With r2SCAN + spin-orbit coupling, we obtain for orthorhombic W₃CoB₃ (Cmcm) (crystal structure from r²SCAN, cell edges a, b, c in order of increasing length) an average Fermi velocity of 2.82 ×10⁵ m/s.
With r2SCAN, we obtain for hexagonal LaAuSb (P6₃/mmc) (r2SCAN-relaxed structure) (remark: without dispersion, so weakly bound layers or chains may lie too far apart; its Fermi surface is small, so slight doping could change this greatly) an average Fermi velocity of 4.60 ×10⁵ m/s.
With HSE06, we obtain for YNi2B2C (I4/mmm) (r2SCAN structure) an average Fermi velocity of 5.58 ×10⁵ m/s.
Calculations on spinel CuIr₂S₄ (r2SCAN-relaxed structure) with LAK yield an average Fermi velocity of 2.49 ×10⁵ m/s.
With HSE06, we obtain for cubic CaCu₄In (F4̄3m) (r2SCAN-relaxed structure) an average Fermi velocity of 7.39 ×10⁵ m/s.
Calculations on PtSbS (P213) (r2SCAN structure) with r2SCAN yield an average Fermi velocity of 3.96 ×10⁵ m/s.
With r2SCAN, we obtain for tetragonal WB (r2SCAN-relaxed structure) an average Fermi velocity of 7.45 ×10⁵ m/s.
With PBEsol, we obtain for MgIn3 (Pm-3m) (r2SCAN structure) an average Fermi velocity of 14.4 ×10⁵ m/s.
With HSE06, we obtain for cubic HgTl (Pm3̄m) (r2SCAN-relaxed structure) an average Fermi velocity of 13.6 ×10⁵ m/s.
Calculations on Li4RhH5 (I4/mmm) (r2SCAN structure) with PBEsol yield an average Fermi velocity of 6.40 ×10⁵ m/s.
Calculations on rhombohedral Nb₂Be₁₇ (R3̄m) (r2SCAN-relaxed structure) with r2SCAN yield an average Fermi velocity of 6.12 ×10⁵ m/s.
With r2SCAN + spin-orbit coupling, we obtain for orthorhombic Hf₃P₂ (Pnma) (structure optimized with r2SCAN, axes chosen so that a > c > b) an average Fermi velocity of 3.22 ×10⁵ m/s.